La2Al3Th2Si3O5 (space group R-3m), (01-18) surface; r2SCAN; surface energy per unit area 0.99 J/m^2
CuAlSi2As4 (space group Pc), (012) surface; r2SCAN; surface energy per unit area 0.74 J/m^2
hexagonal Ca₅MgZn₈O₂N₈(10-10) (space group P6₃mc, #186); r2SCAN; surface energy per unit area 1.98 J/m^2
cubic TiNiZn₂(311) (space group Fm-3m, #225), no spin; r2SCAN (remark: perhaps lowered by a distortion); surface energy per unit area 1.63 J/m^2
monoclinic Cu₃AlGeS₅(111) (space group Cc, #9); r2SCAN (remark: may be polar); surface energy per unit area 0.58 J/m^2
orthorhombic Nb₆Si₅(010) (space group Ibam, #72); r2SCAN; surface energy per unit area 2.07 J/m^2
tetragonal VTc₄Si₃(001) (space group I4/mcm, #140); r2SCAN; surface energy per unit area 2.33 J/m^2
rhombohedral Y₂Mn₃Fe(10-14) (space group R-3m, #166); r2SCAN; surface energy per unit area 1.49 J/m^2
LiAlSi (space group F-43m), (211) surface; r2SCAN (remark: may be polar); surface energy per unit area 1.19 J/m^2
TlTaO3F2 (space group Cc), (100) surface; r2SCAN (remark: may be polar); surface energy per unit area 0.59 J/m^2
rhombohedral BaPbLuTaO₆(01-12) (space group R3, #146); r2SCAN; surface energy per unit area 1.06 J/m^2
LiMoOCl2F3 (space group P-1), (1-20) surface; r2SCAN+rVV10; surface energy per unit area 0.20 J/m^2